First-principles data

Crystal  Symmetry  Case  Theory  Remark  Result
amorphous phase of In-Ga-Zn-O with 1:3:6 cation stoichiometry  -  O atom (bonded to 1 Ga and 2 Zn; 2.75 Å from the defect) at an O vacancy with one H 2.5 Å away (charge -1; as H on metal; the missing O was bonded to 1 Ga and 2 Zn; the metals nearest to the vacant site are Zn at 1.3 Å, Ga at 1.7 Å, Ga at 2.8 Å, Zn at 2.9 Å and Zn at 3.4 Å)  HSE06 on r2SCAN geometries  such values missed their lab check; a learned potential made the glass; metals trap two of the electrons, and in HSE06 such forms are almost never as stable as charge +1  ¹⁷O QCC (C_Q) 5.50 MHz
wurtzite GaN  -  pair made of Ga-site Cd and Ga-site Sc, charge 0, spin 1/2, about Cs symmetry, nucleus: Ga with 4 N at 1.93 to 1.95 Å, 1.95 Å from the atom with the most spin  r2SCAN on HSE06 geometries  -  e²qQ/h for ⁶⁹Ga 12.6 MHz; atomic spin population (Voronoi partitioning) -0.005 electrons
monoclinic ZrO$_2$  -  Zr-site Cd, charge -1, spin 1/2, about C1 symmetry, nucleus: Zr with 7 O at 2.10 to 2.17 Å, 2.1 Å from the atom with the most spin  HSE06 hybrid DFT  this charge is never the stable one; the isotropic part is numerically unsure by about 3 MHz; the isotropic part lacks core polarization  smallest-magnitude principal value of the ⁹¹Zr hyperfine tensor 12.0 MHz; intermediate-magnitude principal value of the ⁹¹Zr hyperfine tensor 12.9 MHz; A(⁹¹Zr) principal value (largest in magnitude) 13.7 MHz
Ga$_2$O$_3$ in non-crystalline form  -  reaction Ga-O + H2 → Ga-H + H-O of one molecule with one Ga-O bond, in the product state for one representative 1.87 Å Ga–O bond, attacked Ga initially coordinated by 4 O, leaving O by 3 Ga at 111° and 121° to that bond  r2SCAN+rVV10  a learned potential made the glass; other bonds change too; reducing the cations instead may be far more favourable  Ga–O distance (attacked atom to leaving atom) 3.12 Å; Ga(attacked)–H(attacking, from the molecule) distance 1.88 Å; distance d(H–H) between the molecule's attacking atom and the atom being transferred 3.72 Å; separation between the departing oxygen and the hydrogen being transferred 0.98 Å
a Si vacancy near the interface of HfO2/SiO2 on Si(110)  -  2.7 Å into the Si from interface 4, the lower (110) face of Si against SiO2, at a site bonded to 4 Si  HISS  one site in one model; a nearby site is lower; a lower state of another sort isn't counted; not converged with the cell's size; the same calculation in HSE06 missed its lab check  (+2/+1) charge transition level above the Si VBM 0.06 eV; (+1/0) charge transition level above the Si VBM 0.63 eV
product complex of the gas-phase abstraction Al(CH3CH(CH3)O)(CH3)2 + NH2 → Al(CH3CH(CH2)O)(CH3)2 + NH3  -  total electron spin 1/2  r2SCAN-D4//ωB97X-D3(BJ)  not checked against measurements  enthalpy relative to the separated reactants at 298 K -126.8 kJ/mol
polar orthorhombic (Pca21) ZrO2 with Y on 9.38% of the cation sites and V on 9.38% of the cation sites  -  stress-free, one quasi-random Zr26Y3V3O64 cell, uniform polarization reversal with the polar and spacer layers swapping roles  HSE06 on r2SCAN+rVV10 geometries  the polar phase is strongly distorted  calculated electronic band gap (at the transition state) 3.6 eV
pristine MgO(100)  -  etch step NF3(g) → F (on 1 Mg) + NF2 (on 3 Mg and 1 O), with the surface's O-Mg and Mg-O parted (NF3 breaking its N-F bond), 1.41 nm² surface cell  r2SCAN+rVV10  not checked against measurements  E$_{ads}$ of the reactant (negative if bound) -0.34 eV; product energy relative to the separated reactants -0.87 eV
cubic CdTe  -  Cd-site Pb, μ$_{tot}$(q = +2) = 0 μB, μ$_{tot}$(q = +1) = 1 μB  r2SCAN meta-GGA  one charge would lose its carrier to a band; from an extrapolated curve; such barriers missed their lab check, and real ones can be far lower  ΔE$_b$ for electron capture, q = +2 (classical, from potential energy curves along the configuration coordinate) 1.03 eV
Al3Hf  I4/mmm  free-standing 0.79 nm diameter [110] nanowire, D022 structure, 16 atoms per repeat, as Al12Hf4  r2SCAN meta-GGA  magnetic here, unlike the bulk, perhaps spuriously  mean relative bond-length change Δd/d$_0$ on relaxing the ideal bulk-truncated structure -2.6 %; maximum internuclear distance across the wire 6.3 Å
amorphous Ga-Zn oxide (Ga:Zn = 1:1)  -  Ga atom (neighbours O at 1.79, 1.83, 1.89 and 1.99 Å; nearest metal Zn at 2.76 Å; 2.69 Å from the defect) at an O vacancy (charge +2; the missing O was bonded to 2 Ga and 1 Zn; nearest metals Ga at 1.8 Å, Zn at 2.5 Å, Ga at 2.6 Å, Ga at 2.7 Å and Ga at 3.4 Å)  HSE06 on r2SCAN geometries  such values missed their lab check; a learned potential made the glass; includes a lasting rearrangement of the glass  NQCC C_Q for Ga-71 -18.0 MHz; EFG asymmetry parameter η 0.46
ordered Hf$_{0.5}$Zr$_{0.5}$O$_2$  Pc  pair made of Hf-site Al and Hf-site Al, polar orthorhombic phase, Hf and Zr in alternate (001) planes, charge -1, spin 1/2, about C1 symmetry, nucleus: Zr with 7 O at 2.03 to 2.33 Å, 2.22 Å from the atom with the most spin  HSE06 hybrid DFT  this charge is never the stable one; the isotropic part is numerically unsure by about 3 MHz; the isotropic part lacks core polarization  ⁹¹Zr isotropic hyperfine coupling constant 5.85 MHz
Si–N bond cleavage by aqueous H$_2$PO$_4$⁻ in the silicon nitride cluster model SiH(OH)$_2$-NHSiH$_3$  -  3 additional explicit water molecules, 1 M etchant, associative mechanism  PBE0-D3(BJ)/SMD//B3LYP-D4  this method missed its lab check; ωB97M-V's Si-N barriers are far below those from measured etch rates  ΔG‡(25 °C, largest rise from reactants or any earlier minimum) 58.0 kJ/mol; log10 k (Eyring, per bond, k in s⁻¹, 25 °C, 1 M etchant) 2.6
zircon-type ZrSiO$_4$  -  Si-site Cu  r2SCAN with HSE06 band edges  this method missed its lab check on levels  no-phonon line energy for electron trapping by the defect in charge state -1 3.42 eV; Franck–Condon relaxation energy on electron trapping by the -1 charge state 0.94 eV; avg. phonon energy (e⁻ capture at q = -1) 75 meV; Huang–Rhys factor (lower bound) for electron capture in the -1 charge state 12.6; classical electron capture barrier ΔE$_b$ (initial charge -1) 1.63 eV; spectral width of the emission at T = 300 K (e⁻ capture, initial q = -1) 0.66 eV
reaction Ru(C2H5)Cp(CO)2* → Ru(C2H5)Cp(CO)* + CO* on Ru(0001) precovered with 3.1 C2H5 per nm²  -  surface cell area 1.59 nm²  harmonic transition-state theory on r2SCAN+rVV10//rev-vdW-DF2  the same calculation in rev-vdW-DF2 missed its lab check on clean surfaces' barriers; the barrier may be too high, as the path starts above the reactants' lowest state; any barrier to entering the layer is left out; may be too fast, as any rise to the separated fragments isn't counted  base-10 logarithm of the reaction probability per incident gas molecule at 300 °C, if not blocked by the layer 0.0
the aqueous cleavage of the Si-O bond of SiF-O at a corner of the prism Si6O9, on the edge between its two triangles, whose other corners bear H (a cluster model of SiO2) by HF with H3O⁺  -  3 further explicit waters, etchant at 1 mol/L, its parts already together, an alternative to the lowest path found, associative path  LC-ωPBE-D3(BJ)/SMD//B3LYP-D4  this method missed its lab check  ΔG‡(25 °C, largest rise from reactants or any earlier minimum) 67.4 kJ/mol